Simulation summary

Calculations on interstitial H in Os (P63/mmc) (most stable site, H next to 6 Os) with r²SCAN yield a shortest H-Os distance of 1.96 Å and a distance of H from the nearest ideal Os site of 1.92 Å.